clean (100)-oriented MgO surface, surface Mg atom (bonded to H and 5 O; level with the adsorbate-free surface's top heavy atom) beside intact adsorbed SiH2(NEt2)2, coverage 0.57 × 10¹⁴ cm⁻² by r²SCAN ΔSCF on r²SCAN+rVV10 geometries (remark: its lab check passed, but had no case like this; its calibration, in a metal, may not carry over) → core-level Mg 2p3/2 binding energy (from the vacuum level of the adsorbate-free surface, calibrated to one measured line) 53.69 eV